First-principles data

monoclinic HfO2(-111), initially bare, with 3.1 HCl per nm² added, recoil ejection of HfCl from the surface, single-trajectory MD, 25.35 eV recoil of the whole HfCl group along the outward surface normal, 5 Hf-O bonds to the surface, Hf 2.47 Å below the highest atom, 1.31 nm² cell, 0 K, departing fragment including ligands taken along by the kicked atoms and excluding any that broke off by r2SCAN molecular dynamics → maximum restoring force on the departing fragment 7.39 eV/Å, rise of the departing fragment at the greatest force 2.04 Å
monolayer of MoS2, then modified (S replaced by 2 O: 2.9 per nm²), recoil ejection of MoO from the surface, kick along the outward normal to the group MoO as a whole, which has 1 Mo-S and 3 Mo-O bonds to the surface and whose Mo lies 1.53 Å below the highest atom, 1.40 nm² cell at 0 K, one trajectory after a recoil of 9.188 eV, the departing fragment being the kicked atoms with any ligands that hung on them, less any that have broken away by r2SCAN molecular dynamics → maximum restoring force on the departing fragment 4.53 eV/Å, rise of the departing fragment at the greatest force 0.47 Å